NaMnSb (P4/nmm, tetragonal), +2% uniaxial strain parallel to [110] by PBEsol -> average Poisson strain -0.481 %
NiAs-type nickel bismuthide (P6_3/mmc, hexagonal), +2% uniaxial strain parallel to [0001] by r2SCAN -> average Poisson strain -0.739 %
In5GaN6 (P3m1, trigonal), -1% uniaxial strain parallel to [0001] by PBE -> average Poisson strain 0.271 %
NaLiS2 (P6_3/mmc, hexagonal), +1.6% uniaxial strain parallel to [1-100] by PBEsol -> average Poisson strain -0.441 %
AuCu2I3 (P3m1, trigonal), +2.4% uniaxial strain parallel to [11-20] by PBEsol -> average Poisson strain -0.857 %
In8P7As (R3), -2.4% uniaxial strain along [0001] by r2SCAN -> average Poisson strain 0.643 %
SrBi2O6 (P-31m, trigonal), +1.5% uniaxial strain parallel to [0001] by PBEsol -> average Poisson strain -0.271 %
Fe3Co3Pt2 (Pmmm, orthorhombic), +2.25% uniaxial strain parallel to [100] by PBEsol (remark: doubtful) -> average Poisson strain -0.876 %
barium yttrium tantalate (P4/mmm, tetragonal), -2% uniaxial strain parallel to [110] by PBEsol -> average Poisson strain 0.393 %
calcium metastannate (R-3, rhombohedral), +1% uniaxial strain parallel to [0001] by PBEsol -> average Poisson strain -0.214 %
MgCd2Te3 (P3m1, trigonal), +1.2% uniaxial strain parallel to [11-20] by PBEsol -> average Poisson strain -0.416 %
InGa2Al3Sb6 (P31m, trigonal), -1.2% uniaxial strain parallel to [0001] by PBE -> average Poisson strain 0.225 %
lithium zinc antimonide (P6_3mc, hexagonal), -2.4% uniaxial strain parallel to [010] by LDA -> average Poisson strain 0.684 %
InAlN2 (P3m1, trigonal), +2% uniaxial strain parallel to [0001] by PBE -> average Poisson strain -0.455 %
Sc2In3GaN6 (P4mm, tetragonal), -1.2% uniaxial strain parallel to [001] by PBE -> average Poisson strain 0.387 %
BiTeCl (P63mc), -0.75% uniaxial strain along [0001] by r2SCAN+D3(BJ) -> average Poisson strain 0.154 %